We ran BLYP on the (11-20) surface of IrNaRb2Cl6 (P-3m1, trigonal) (film thickness 14.0 Å) (remark: doubtful: it includes the strain energy of another functional's geometry) and found that its surface formation energy is 0.15 J/m2.
When the (11-20) surface of PbZr2C (P6_3/mmc, hexagonal) (film thickness 5.1 Å) is calculated with HSE06 (remark: doubtful: it includes the strain energy of another functional's geometry), the surface formation energy is 1.90 J/m2.
We ran SevenNet-0 (machine-learned potential) on the (100) surface of Ba2Au2Sn (Immm) (4.8 Å film) and found that its surface formation energy is 0.35 J/m2.
When the (11-20) surface of SnRaF6 (R-3, rhombohedral) (film thickness 7.6 Å) is calculated with PBEsol, the surface formation energy is 0.20 J/m2.
We ran HSE06 on the (1 1 0) surface of CaLi2Ge (Fm-3m, cubic) (film thickness 11.6 Å) (remark: doubtful: it includes the strain energy of another functional's geometry) and found that its surface formation energy is 0.80 J/m2.
We ran PBEsol on the (0 1 0) surface of Zn2HgTe3 (Cc, monoclinic) (film thickness 6.6 Å) and found that its surface formation energy is 0.27 J/m2.
We ran r²SCAN+SOC on the (100) surface of Zr2TaSi2 (P4/mbm) (13.7 Å film) (remark: doubtful: it includes the strain energy of another functional's geometry) and found that its surface formation energy is 2.70 J/m2.
We ran r²SCAN+rVV10 on the (10-10) surface of CoRh5 (P-3m1, trigonal) (film thickness 4.6 Å) (remark: doubtful: it includes the strain energy of another functional's geometry) and found that its surface formation energy is 2.79 J/m2.
When the (1 0 0) surface of GaAuMg6 (I4/mmm, tetragonal) (film thickness 7.4 Å) is calculated with AM05 (remark: doubtful: it includes the strain energy of another functional's geometry), the surface formation energy is 0.80 J/m2.
We ran PET-OMAD-S (machine-learned potential) on the (110) surface of Nb4W3Mo4 (C2/m) (13.3 Å film) and found that its surface formation energy is 3.02 J/m2.
When the (1 1 0) surface of fluorite-type mercuric fluoride (film thickness 15.7 Å) is calculated with MACE-MPA-0+D3(BJ) (machine-learned potential), the surface formation energy is 0.56 J/m2.
We ran r²SCAN+rVV10 on the (1 0 0) surface of GaNiFeNb (I-4m2, tetragonal) (film thickness 5.8 Å) and found that its surface formation energy is 2.76 J/m2.
When the (10-11) surface of AlP3 (R-3m, rhombohedral) (film thickness 10.2 Å) is calculated with PET-OMAD-S (machine-learned potential), the surface formation energy is 0.59 J/m2.
When the (110) surface of Sc4Ru3Si (P4/mmm) (6.9 Å film) is calculated with optB88-vdW (remark: doubtful: it includes the strain energy of another functional's geometry), the surface formation energy is 1.91 J/m2.
When the (0 1 0) surface of CrLaSe3 (Pnma, orthorhombic) (film thickness 3.9 Å) is calculated with r2SCAN (remark: doubtful: it includes the strain energy of another functional's geometry), the surface formation energy is 0.52 J/m2.
When the (11-20) surface of MoTa7 (R-3m, rhombohedral) (film thickness 4.6 Å) is calculated with PET-OMat-S (machine-learned potential), the surface formation energy is 2.31 J/m2.
We ran SevenNet-0 (machine-learned potential) on the (0 0 1) surface of Ir4BaGe6 (I-42m, tetragonal) (film thickness 9.0 Å) and found that its surface formation energy is 0.55 J/m2.
We ran optB88-vdW on the (11-20) surface of HgAsP (R3m) (7.0 Å film) (remark: doubtful: it includes the strain energy of another functional's geometry) and found that its surface formation energy is 0.68 J/m2.
We ran r2SCAN on the (0 1 0) surface of tribarium tungstate (C2/m, monoclinic) (film thickness 6.1 Å) and found that its surface formation energy is 0.63 J/m2.
When the (1 0 1) surface of Mn2BaGe2 (I4/mmm, tetragonal) (film thickness 7.7 Å) is calculated with HSE06 (remark: doubtful: it includes the strain energy of another functional's geometry), the surface formation energy is 1.25 J/m2.
We ran MACE-MPA-0 (machine-learned potential) on the (0 1 0) surface of Ca2O2Cl3 (C2/m, monoclinic) (film thickness 6.0 Å) and found that its surface formation energy is 0.29 J/m2.
We ran HISS on the (11-20) surface of TlRuTeO6 (P312, trigonal) (film thickness 5.3 Å) (remark: doubtful: it includes the strain energy of another functional's geometry) and found that its surface formation energy is 0.90 J/m2.
We ran HSEsol+SOC on the (11-20) surface of Ga3InPAs3 (R3m, rhombohedral) (film thickness 8.1 Å) (remark: doubtful: it includes the strain energy of another functional's geometry) and found that its surface formation energy is 0.68 J/m2.
We ran PBEsol on the (1 0 0) surface of SnPb4Te5 (I4/mmm, tetragonal) (film thickness 9.1 Å) and found that its surface formation energy is 0.32 J/m2.